Simulation summary

the (100) Y2RhSn surface (P2_1/m, No. 11) (11.6 Å film) was studied in r²SCAN+SOC, where its electron work function equals 3.83 eV.
Within WC, the (0001) TaAlSi surface (P3_212, No. 153) (6.7 Å film) is found to have an electron work function of 4.19 eV.
the (11-20) PdNi3 surface (R-3m, No. 166) (3.9 Å film) was studied in vdW-DF2, where its electron work function equals 5.04 eV.
the (110) Sc2PdAg surface (Fm-3m, No. 225) (9.4 Å film) was studied in vdW-DF3-opt2, where its electron work function equals 3.75 eV.
Within DFT-LDA, the (110) BaCuSn surface (C2/m, No. 12) (8.3 Å film) is found to have an electron work function of 3.76 eV.
the (100) NbMo4 surface (I4/m, No. 87) (10.6 Å film) was studied in HISS, where its electron work function equals 4.25 eV.
An isolated sheet of NbWTe4 (Cm, No. 8) (2 layers) was studied in r²SCAN+D3(BJ), where its electron work function equals 5.10 eV.
A (110)-oriented film of ScAuAg (about 7 Å thick, with Pd for the outermost Ag) was studied in HSE06 hybrid DFT, where its electron work function equals 3.82 eV.